| Compound | Space group | Case | Theory | Result |
|---|---|---|---|---|
| Sn₂Si₃GeP₈ | Pm, No. 6 | - | DFT (PBEsol) | average DOS within approximately ±0.4 eV of the Fermi level 0.196 states/eV per atom |
| Cr₅B₃ | I4/mcm, No. 140 | uniaxial strain ∥ [001]: -3.6% | r2SCAN meta-GGA | average DOS within approximately ±0.4 eV of the Fermi level 0.695 states/eV per atom |
| Co₃NiV₈ | Pm3̄m, No. 221 | - | DFT (PBEsol) | average DOS within approximately ±0.4 eV of the Fermi level 1.553 states/eV per atom; degree of spin polarisation around EF 5.12 % |
| W₃Mo₅N₈ | P3̄m1, No. 164 | -3% equibiaxial strain in (0001), other strain components zero | r2SCAN meta-GGA | average DOS within approximately ±0.4 eV of the Fermi level 0.331 states/eV per atom; avg. in-plane stress (+ = tension) -31.17 GPa |